Computed values

At the r2SCAN level, Nb₅SrSe₈ (C2/m, monoclinic) shows a shear modulus of 46 GPa and a Young's modulus of 116 GPa. At the r2SCAN+rVV10 level, GaAg₃Ba₂ (Imm2, orthorhombic) shows a shear modulus of 13 GPa and a Young's modulus of 35 GPa.